First-principles data

r²SCAN gives BaSrCa₂In₄ (space group R3̄m, No. 166) a K_0 of 32 GPa.

r2SCAN+rVV10 gives In2S (space group R-3m) a shortest In–S bond length of 2.74 Å.

r²SCAN gives La₃Sn₇ (space group Cmmm, No. 65) a nearest-neighbour Sn–Sn distance of 2.99 Å and a shortest La–Sn bond length of 3.28 Å.

r²SCAN gives CePd₂Ge (space group Pnma, No. 62) a number of electrons in occupied 4s states per Ge atom of 1.4, an occupied Ge 4s band center relative to the Fermi level of -9.16 eV, a number of electrons in occupied 4p states per Ge atom of 2.9 and an occupied Ge 4p band center relative to the Fermi level of -3.21 eV.

r2SCAN+U predicts that SrYCr₂O₈ (space group F222, No. 22) has a magnetization of 0.069 T.

r²SCAN predicts that Y₆Ru₅Cu (space group Immm, No. 71) has a DOS at E_F of 0.53 per eV per atom.

r²SCAN gives SrCu₂AgSb₂ (space group P3̄m1, No. 164) a plasma frequency of 3.37 eV, a Fermi-surface rms average of v_F of 4.49 ×10⁵ m/s, a product of resistivity and mean free path of 20.7 ×10⁻¹⁶ Ω m², a minimum plasma frequency of 2.21 eV, an ω_p,max of 3.82 eV and a ρ_0λ along the best axis of 16.3 ×10⁻¹⁶ Ω m².

r²SCAN predicts that Ti₂AuSn (space group I4/mmm, No. 139) has a number of electrons in occupied 5p states per Sn atom of 3.2 and an occupied Sn 5p band center relative to the Fermi level of -3.60 eV.

r²SCAN predicts that SrPdO₃ (space group Cmcm, No. 63) has a K_0 of 152 GPa.

r2SCAN+U shifted to the HSE06 gap gives CaInMo2O8 (space group I-4) a n_⊥c (λ = 589 nm) of 1.98 and an index of refraction for c-polarized light (589 nm) of 2.71.

r²SCAN gives ScNbB₄ (space group Immm, No. 71) an elastic stiffness constant C11 of 614 GPa, an elastic stiffness constant C12 of 50.6 GPa, an elastic stiffness constant C13 of 121 GPa, an elastic stiffness constant C22 of 632 GPa, an elastic stiffness constant C23 of 111 GPa and an elastic stiffness constant C33 of 441 GPa.

r²SCAN gives CuAg₉ (space group Cmmm, No. 65) an unscreened free-carrier plasma energy ħω_p of 8.91 eV, a lowest principal unscreened plasma frequency of 8.83 eV, an energy of the lowest plasmon mode of 7.16 eV, a plasmonic figure of merit −ε′/ε″ at 633 nm of 14, a solar-weighted absorptance of an optically thick sample of 9 % and a visible light transmittance of a 10 nm film of 60 %.